DFT results

According to PET-OMat-S (machine-learned potential), Nb3Mo3AgAl (space group Pmm2) has a bulk modulus of 169 GPa.